DFT results

According to PBE+D3(BJ), monoclinic Sn4S6TeSe (Pm) has a N(E) within ~0.4 eV of E_F of 0.118 states/eV per atom and a mixing energy relative to Sn2S3Se and Sn2S3Te in the Pm structure of 2.950 meV per atom. According to DFT (PBE), Se incorporated on the P sublattice in rhombohedral PbSnPCl (R3m) (1 out of 7) has a N(E) within ~0.4 eV of E_F of 0.141 states/eV per atom. According to DFT (PBE), a neutral Al vacancy defect (next to 10 Al, 1 Cu and 1 Ta) in triclinic TaCuAl10 (P-1) (36 atoms/cell) has a N(E) within ~0.4 eV of E_F of 0.383 states/eV per atom. According to DFT (PBE), V substituting for Ti (site 2 of 2) in ZrTi2H3 (Pm) (1 in 8) has a N(E) within ~0.4 eV of E_F of 0.689 states/eV per atom. According to DFT (PBE), orthorhombic Ru2RhPt (Pmm2) has a N(E) within ~0.4 eV of E_F of 1.268 states/eV per atom. According to SCAN, β-diniobium nitride has a N(E) within ~0.4 eV of E_F of 0.385 states/eV per atom. At the DFT (PBEsol) level, TiTaMo2Si8 (C222) shows a N(E) within ~0.4 eV of E_F of 0.394 states/eV per atom. According to DFT (PBE), a Ta substitutional in body-centered cubic gold (1 out of 32) has a N(E) within ~0.4 eV of E_F of 0.296 states/eV per atom. At the DFT (PBE) level, a neutral Cu vacancy defect (site 2 of 2) in orthorhombic LiCu3 (Fmmm) (-0.5% biaxial strain in the (110) plane, 32-atom supercell) shows a N(E) within ~0.4 eV of E_F of 0.323 states/eV per atom. According to DFT (PBE), the neutral H interstitial in fcc tin (27 atoms/cell) has a N(E) within ~0.4 eV of E_F of 0.548 states/eV per atom. At the DFT (LDA) level, a neutral Hf vacancy defect in rock-salt hafnium mononitride (32 atoms/cell) shows a N(E) within ~0.4 eV of E_F of 0.290 states/eV per atom. At the DFT (PBEsol) level, TaZrTe4 (P2/m) shows a N(E) within ~0.4 eV of E_F of 0.501 states/eV per atom. At the DFT (r2SCAN) level, a neutral C vacancy defect (next to 6 Ta) in trigonal Ta2NbC3 (P-3m1) (24 atoms/cell) shows a N(E) within ~0.4 eV of E_F of 0.352 states/eV per atom. According to DFT (LDA), As incorporated on the Te sublattice in rhombohedral B2CTe (R3m) (14.3% As doping) has a N(E) within ~0.4 eV of E_F of 0.172 states/eV per atom. At the DFT (r2SCAN) level, P incorporated on the S sublattice (next to 3 Hf) in hexagonal WHfS4 (P-6m2) (25% P doping) shows a N(E) within ~0.4 eV of E_F of 0.236 states/eV per atom. According to DFT (PBE), A15 Nb3Ga has a N(E) within ~0.4 eV of E_F of 1.308 states/eV per atom.